Simulation summary

DFT-PBE predicts that Ti3NbC4 (space group R-3m) has a mean density of states in a window of roughly ±0.2 eV centred on EF of 0.257 states/eV per atom.

DFT-r2SCAN gives Hf4ZrN5 (space group Immm) (+1.5% biaxial strain in (001), no Poisson relaxation) a mean density of states in a window of roughly ±0.2 eV centred on EF of 0.289 states/eV per atom, a strain energy per atom of 10.01 meV/atom and a mean biaxial stress (tension positive) of 9.309 GPa.